DFT results

TiN(100) (bare) versus OH-terminated a-SiO2 at 4.1 per nm², initial uptake of tricarbonyl(cycloheptatriene)molybdenum after the inhibitor (dimethylamino)trimethylsilane (100 Pa; a full layer wherever it stays), precursor at 10 Pa / transition-state theory on optB88-vdW//r2SCAN+rVV10 (no better than guessing on published processes) (remark: r2SCAN+rVV10 missed its lab check on sticking probabilities; first steps on ideal surfaces, not a film's selectivity; one patch of a glass that a learned potential made; the slab has a lower form; this approach missed its lab check on selectivity; uptake on SiO2 is rough; uptake on TiN(100) may be too high) / log10 of the uptake rate on TiN(100) over that on SiO2 at 150 °C: 23.5 / log10 of the uptake rate on TiN(100) over that on SiO2 at 250 °C: 20.0